{"compound": "Ti₃Os", "space_group": "Pm-3n", "method": "r2SCAN", "net magnetization [μ_B/atom]": 0.00}
{"compound": "LaAcNi2O5", "space_group": "P4/mmm", "method": "r2SCAN+U+rVV10", "volume [Å³ per atom]": 12.8}